Simulation summary

According to Stillinger-Weber (force field), CdHg4S2Se3 in Cm has a transverse speed of sound in a polycrystal of 1.758 km/s and an elastic Debye temperature of 195.8 K.

At the GGA-PBEsol level, Ag2S6Sc2Sn in C2/m shows a transverse speed of sound in a polycrystal of 2.004 km/s and an elastic Debye temperature of 246.7 K.

At the MACE-MPA-0 (machine-learned potential) level, Ge2P6SiZn3 in C2 shows a transverse speed of sound in a polycrystal of 3.052 km/s and an elastic Debye temperature of 372.1 K.

According to GGA-PBEsol, C4HfTa2W in Cm has a transverse speed of sound in a polycrystal of 3.901 km/s and an elastic Debye temperature of 578.0 K.

At the r²SCAN level, Hf4Zr2CO2 in C2/m shows a transverse speed of sound in a polycrystal of 2.684 km/s and an elastic Debye temperature of 355.9 K.

According to PET-OMat-S (machine-learned potential), LiHfZrN3 in C2/m has a transverse speed of sound in a polycrystal of 3.065 km/s and an elastic Debye temperature of 446.3 K.

According to PET-OMat-S (machine-learned potential), SiTa4V in Amm2 has a transverse speed of sound in a polycrystal of 1.805 km/s and an elastic Debye temperature of 238.1 K.

At the SevenNet-0 (machine-learned potential) level, NaLi2Lu3Rh3Sb3 in Imm2 shows a transverse speed of sound in a polycrystal of 1.396 km/s and an elastic Debye temperature of 178.7 K.

According to MACE-MPA-0 (machine-learned potential), NO3Zr6 in R3 has a transverse speed of sound in a polycrystal of 3.512 km/s and an elastic Debye temperature of 476.1 K.

At the GGA-PBEsol level, Fe7Si in I4/mmm shows a transverse speed of sound in a polycrystal of 3.622 km/s and an elastic Debye temperature of 545.1 K.

According to PET-OMAD-S (machine-learned potential), Sc6Se2TeS3 in C2 has a transverse speed of sound in a polycrystal of 3.215 km/s and an elastic Debye temperature of 398.4 K.

At the PET-MAD-S 1.6 (machine-learned potential) level, GeRu8Sn3Ti4 in Pm-3m shows a transverse speed of sound in a polycrystal of 3.581 km/s and an elastic Debye temperature of 480.3 K.